DFT results

compound & system & theory & remark & migration barrier in the easiest direction minus the bulk's, plus the segregation energy [eV] \\
\hline
diffusion of the Si vacancy along the coincidence interface of Si-terminated CoSi2(111) with Ru(0001) & matched at 7:13 surface cells, rotated by 5.2°, Ru strained by 2% and 2% & RPBE & the same calculation in r2SCAN missed its lab check; an idealized interface & -0.81 \\